Relaxed structures from a DFT study of the aqueous cleavage of the Si-O bond of Si(OSiH3)(OH)2-OH (a cluster model of SiO2) by HF2⁻ with NH4⁺; 3 further explicit waters, its parts already together

They can include metastable forms and fragments. Learned potentials proposed many of the starting structures.

The reactants' complex (2 F, 17 H, 1 N, 7 O and 2 Si atoms, singlet), relaxed in B3LYP-D4 in a continuum of water:
29
pbc="F F F"
O -0.966 1.226 -0.253
Si 0.675 1.219 -0.375
O 1.325 0.161 0.696
O 1.273 2.701 -0.092
Si 1.131 4.335 -0.232
O 1.086 0.798 -1.886
F -1.792 1.258 2.296
F -0.254 -0.401 2.726
N -0.916 -2.518 1.068
O 1.68 -2.46 -0.166
O -2.088 -1.158 -1.145
O 0.315 -1.71 -2.482
H -1.363 1.336 0.643
H 1.766 -1.532 0.151
H 1.587 4.762 -1.576
H -0.282 4.739 -0.037
H 1.981 4.959 0.807
H 0.828 -0.118 -2.188
H -1.1 0.486 2.548
H -1.374 -3.339 1.474
H -0.769 -1.787 1.796
H -1.495 -2.121 0.299
H 0.012 -2.774 0.68
H 2.543 -2.878 -0.027
H 0.813 -0.04 1.524
H -1.843 -0.239 -0.888
H -3 -1.118 -1.47
H 0.826 -2.142 -1.763
H -0.599 -1.647 -2.128

The products' complex (2 F, 17 H, 1 N, 7 O and 2 Si atoms, singlet), relaxed in B3LYP-D4 in a continuum of water:
29
pbc="F F F"
O 1.116 -0.04 -1.458
Si 1.815 0.942 -0.384
O 1.409 0.636 1.158
O 1.524 2.468 -0.814
Si 0.683 3.561 -1.72
O -1.186 0.739 1.615
F 3.413 0.745 -0.409
F -1.925 -2.444 -0.531
N -1.887 0.097 -1.132
O 1.375 -2.097 1.864
O 0.664 -2.53 -0.826
O -1.453 -1.902 1.998
H 0.974 -1.021 -1.237
H 0.44 0.74 1.402
H 1.617 4.213 -2.667
H 0.1 4.571 -0.809
H -0.394 2.866 -2.464
H -1.364 -0.213 1.863
H -1.542 1.284 2.334
H -2.683 0.455 -1.668
H -1.981 -0.95 -0.947
H -1.012 0.261 -1.648
H -1.821 0.579 -0.219
H 2.07 -2.444 2.443
H 1.563 -1.14 1.753
H 0.987 -2.559 0.1
H -0.33 -2.564 -0.741
H -1.676 -2.16 1.063
H -0.496 -2.097 2.079

An intermediate (2 F, 17 H, 1 N, 7 O and 2 Si atoms, singlet), relaxed in B3LYP-D4 in a continuum of water:
29
pbc="F F F"
O -1.196 -0.674 2.733
Si -0.535 -0.197 1.27
O -1.412 0.686 0.132
O -0.978 -1.722 0.541
Si -1.323 -3.178 1.216
O 1.099 -0.473 0.935
F 2.052 1.108 -2.701
F -0.096 1.349 2
N 0.139 2.597 -1.288
O -0.726 -1.86 -2.187
O 1.757 -0.99 -1.633
O 1.456 3.386 1.114
H -1.101 -0.024 3.443
H -0.907 -1.863 -1.215
H -2.658 -3.197 1.866
H -0.301 -3.59 2.212
H -1.333 -4.175 0.115
H 1.685 0.229 1.255
H 1.928 0.161 -2.223
H 0.653 3.065 -0.511
H -0.382 3.289 -1.834
H -0.517 1.907 -0.858
H 0.818 2.1 -1.897
H -0.823 -2.783 -2.469
H -1.904 0.124 -0.485
H 0.899 -1.37 -1.966
H 1.577 -0.821 -0.668
H 1.212 4.22 1.542
H 0.916 2.699 1.561

An intermediate (2 F, 17 H, 1 N, 7 O and 2 Si atoms, singlet), relaxed in B3LYP-D4 in a continuum of water:
29
pbc="F F F"
O -0.428 -2.054 -1.339
Si 0.924 -1.097 -1.094
O 0.018 0.323 -1.907
O 0.995 -0.225 0.316
Si 1.67 -0.464 1.798
O 2.088 -0.86 -2.258
F 1.737 -2.434 -0.418
F -1.866 1.262 -0.617
N -2.331 -0.109 1.589
O -0.4 3.393 -0.117
O 1.353 2.597 -2.057
O -1.572 -2.789 1.072
H -1.149 -1.653 -1.845
H -0.795 0.679 -1.379
H 1.376 0.744 2.606
H 3.141 -0.635 1.699
H 1.085 -1.648 2.475
H 2.837 -1.47 -2.191
H 0.595 1.134 -2.051
H -2.052 -1.109 1.451
H -1.794 0.291 2.366
H -2.147 0.448 0.704
H -3.326 -0.064 1.827
H -0.994 2.606 -0.235
H -0.046 3.312 0.781
H 0.82 2.989 -1.317
H 2.256 2.524 -1.712
H -0.846 -3.061 1.655
H -1.145 -2.631 0.198

An intermediate (2 F, 17 H, 1 N, 7 O and 2 Si atoms, singlet), relaxed in B3LYP-D4 in a continuum of water:
29
pbc="F F F"
O -0.465 -1.175 -1.762
Si 0.306 0.204 -1.233
O 1.054 0.217 0.255
O 0.201 1.639 -2.054
Si 1.177 2.456 -3.098
O -1.369 0.647 -0.481
F 1.773 -0.23 -1.991
F -2.151 -0.866 1.338
N -0.764 -3.09 0.994
O -0.469 0.736 2.526
O -1.323 2.869 1.005
O 1.953 -2.266 1.004
H 0.117 -1.781 -2.242
H 0.531 0.449 1.056
H 0.505 3.742 -3.404
H 1.37 1.701 -4.36
H 2.501 2.737 -2.489
H -1.737 -0.005 0.219
H -1.39 1.548 -0.05
H 0.253 -2.849 1.045
H -0.988 -3.792 1.705
H -1.347 -2.216 1.147
H -0.97 -3.48 0.069
H -0.161 0.485 3.409
H -1.157 0.07 2.257
H -0.958 2.314 1.731
H -0.609 3.481 0.768
H 2.366 -2.213 1.879
H 1.748 -1.332 0.757
